According to r2SCAN+rVV10//rev-vdW-DF2, the reaction 3 IrF6(g) + 19 SiH2I2(g) → Ir3Si5(s) + 9/2 SiF4(g) + 19/2 SiI4(g) + 19 H2(g) (remark: this method missed its lab check, putting depositions too far uphill) has a ZPE-uncorrected reaction energy (electronic energies only) of -48.27 eV, a Gibbs free energy of reaction at 200 °C and 1 bar partial pressure of each gas of -52.42 eV, a Gibbs free energy of reaction at 300 °C and 1 bar partial pressure of each gas of -53.18 eV and a Gibbs free energy of reaction at 400 °C and 1 bar partial pressure of each gas of -53.97 eV.